[r²SCAN+D3(BJ)] Zr4N3 [Cmmm], on the lattice of Ti4N3: near-Fermi-level density of states (DOS, window half-width ≈ 0.2 eV) = 0.356 states/eV per atom
[r2SCAN meta-GGA] Ir1 La1 Zn1 [#187], +1.6% [1-100] uniaxial strain: near-Fermi-level density of states (DOS, window half-width ≈ 0.2 eV) = 0.460 states/eV per atom, mean Fermi velocity ⟨v_F⟩ = 4.348 10⁵ m/s, total energy per atom referenced to zero strain = -0.035 meV per atom, uniaxial stress (+ tensile, − compressive) = -0.271 GPa
[HSE06 hybrid DFT] CdZnSn2Bi4 [I-4], at 4.5 GPa: near-Fermi-level density of states (DOS, window half-width ≈ 0.2 eV) = 0.018 states/eV per atom
[DFT (PBEsol)] Mg4 Nb1 O5 [#87]: near-Fermi-level density of states (DOS, window half-width ≈ 0.2 eV) = 0.522 states/eV per atom, isotropic shear modulus μ (Hill approximation) = 89.01 GPa, modulus of elasticity (Hill average) = 225.9 GPa, elastic stiffness coefficient c11 = 271.8 GPa, elastic stiffness coefficient c12 = 97.11 GPa, elastic stiffness coefficient c13 = 94.74 GPa
[optB88-vdW] In1 La1 Zn3 [#107]: near-Fermi-level density of states (DOS, window half-width ≈ 0.2 eV) = 0.460 states/eV per atom, isotropic shear modulus μ (Hill approximation) = 35.48 GPa, modulus of elasticity (Hill average) = 91.08 GPa, elastic stiffness coefficient c11 = 126.4 GPa, elastic stiffness coefficient c12 = 26.12 GPa, elastic stiffness coefficient c13 = 56.88 GPa
[PBEsol+SOC] Ag1 Cu2 Ga1 O4 [#121]: near-Fermi-level density of states (DOS, window half-width ≈ 0.2 eV) = 0.479 states/eV per atom, max. atomic spin moment m_s = 0.562 Bohr magnetons, highest atom-resolved orbital moment m_L in absolute value = 0.109 Bohr magnetons
[r²SCAN+rVV10] Au2 Cu1 Mg3 [#65]: near-Fermi-level density of states (DOS, window half-width ≈ 0.2 eV) = 0.260 states/eV per atom
[BEEF-vdW] S1 Ti2 [#194]: near-Fermi-level density of states (DOS, window half-width ≈ 0.2 eV) = 0.735 states/eV per atom
[r2SCAN meta-GGA] Cd4 S5 Sn1 [#139]: near-Fermi-level density of states (DOS, window half-width ≈ 0.2 eV) = 0.088 states/eV per atom
[SCAN] Cd3 Nb1 [#221], in the NbIr3 lattice: near-Fermi-level density of states (DOS, window half-width ≈ 0.2 eV) = 0.275 states/eV per atom, mean Fermi velocity ⟨v_F⟩ = 6.452 10⁵ m/s
[DFT (PBEsol)] C1 Ti2 [#162], in the W2C lattice: near-Fermi-level density of states (DOS, window half-width ≈ 0.2 eV) = 1.050 states/eV per atom
[rVV10] Ge1 Se2 [#166]: near-Fermi-level density of states (DOS, window half-width ≈ 0.2 eV) = 0.563 states/eV per atom, mean Fermi velocity ⟨v_F⟩ = 4.306 10⁵ m/s
[HSE06 hybrid DFT] Co3 V1 Zn2 [#123]: near-Fermi-level density of states (DOS, window half-width ≈ 0.2 eV) = 0.309 states/eV per atom
[DFT (PBEsol)] Ba1 P1 [#187], in the CaP lattice: near-Fermi-level density of states (DOS, window half-width ≈ 0.2 eV) = 0.665 states/eV per atom, mean Fermi velocity ⟨v_F⟩ = 2.534 10⁵ m/s
[r²SCAN+SOC] rutile RuO2, uniaxial ε_[100] = +1.5%, ε_⊥ = 0: near-Fermi-level density of states (DOS, window half-width ≈ 0.2 eV) = 0.520 states/eV per atom, total energy per atom referenced to zero strain = 2.329 meV per atom, uniaxial stress (+ tensile, − compressive) = 4.824 GPa
[DFT (PBEsol)] As1 Cu1 Ge1 Te1 [#160]: near-Fermi-level density of states (DOS, window half-width ≈ 0.2 eV) = 0.288 states/eV per atom, mean Fermi velocity ⟨v_F⟩ = 4.589 10⁵ m/s, isotropic shear modulus μ (Hill approximation) = 18.92 GPa, modulus of elasticity (Hill average) = 51.68 GPa, elastic stiffness coefficient c11 = 86.15 GPa, elastic stiffness coefficient c12 = 60.95 GPa